{"formula": "RbSmGeSe4", "sg": "P212121", "xc": "r2SCAN+rVV10", "mass density [g/cm^3]": 4.98, "energy above the lowest-energy combination of other phases [meV per atom]": -23, "experimental value": "density 4.95 g/cm³ (orthorhombic, calculated from X-ray cell)"}
{"formula": "SnCoSc", "sg": "Pnma", "xc": "r2SCAN meta-GGA", "mass density [g/cm^3]": 6.65, "energy above the lowest-energy combination of other phases [meV per atom]": 22, "atomization energy per atom [eV/atom]": 4.46, "density of states at the Fermi energy [per eV per atom]": 0.32}
{"formula": "CaLaNi17", "sg": "R3m", "xc": "r2SCAN meta-GGA", "mass density [g/cm^3]": 8.19, "energy above the lowest-energy combination of other phases [meV per atom]": 20, "atomization energy per atom [eV/atom]": 4.56, "density of states at the Fermi energy [per eV per atom]": 0.96}
{"formula": "Zr2ScN3", "sg": "P-3m1", "xc": "r2SCAN+rVV10", "mass density [g/cm^3]": 6.34, "energy above the lowest-energy combination of other phases [meV per atom]": 13, "atomization energy per atom [eV/atom]": 7.22, "density of states at the Fermi energy [per eV per atom]": 0.26}
{"formula": "MgCd4O5", "sg": "P3m1", "xc": "r2SCAN+rVV10", "mass density [g/cm^3]": 6.03, "energy above the lowest-energy combination of other phases [meV per atom]": 150, "atomization energy per atom [eV/atom]": 3.63}
{"formula": "SnAuNa", "sg": "Pnma", "xc": "r2SCAN meta-GGA", "mass density [g/cm^3]": 8.03, "energy above the lowest-energy combination of other phases [meV per atom]": -36, "atomization energy per atom [eV/atom]": 2.97, "density of states at the Fermi energy [per eV per atom]": 0.23}
{"formula": "In2Sr6O", "sg": "Fm-3m", "xc": "r2SCAN+rVV10", "mass density [g/cm^3]": 4.31, "energy above the lowest-energy combination of other phases [meV per atom]": 51, "atomization energy per atom [eV/atom]": 3.13, "density of states at the Fermi energy [per eV per atom]": 0.65}
{"formula": "AlFeTb", "sg": "Amm2", "xc": "r2SCAN meta-GGA", "mass density [g/cm^3]": 7.18, "energy above the lowest-energy combination of other phases [meV per atom]": 31, "density of states at the Fermi energy [per eV per atom]": 0.59}